First-principles data

## CaCl2-type platinum(IV) oxide, temperature: 600
a constant relaxation time in r2SCAN results
undoped Seebeck coefficient at 600 K: 44 uV/K

## CsPbSb (Imm2), temperature: 600
a constant relaxation time in r2SCAN with spin-orbit coupling results
undoped Seebeck coefficient at 600 K: 202 uV/K

## mercurous oxide (Hg2O) (C2/c), temperature: 600
a constant relaxation time in r2SCAN with spin-orbit coupling results
undoped Seebeck coefficient at 600 K: -29 uV/K

## NiHfS2 (P3m1), temperature: 600
a constant relaxation time in r2SCAN with spin-orbit coupling results
undoped Seebeck coefficient at 600 K: 41 uV/K